Simulation summary

3C-SiC (F-43m), point defect H_i / HSE06 hybrid DFT / metastable (-1/0) thermodynamic transition level above the valence band edge: 1.11 eV / metastable (-1/0) thermodynamic transition level below the conduction band edge: 1.12 eV
AgCuHgGeS4 (I-4), point defect Al_Ge, growth conditions most conducive to defect formation / r2SCAN with HSE06 band edges / ΔE_f(q = +1) with the Fermi energy at the VBM: 1.57 eV / ΔE_f(q = 0) with the Fermi energy at the VBM: 1.14 eV / ΔE_f(q = -1) with the Fermi energy at the VBM: 1.19 eV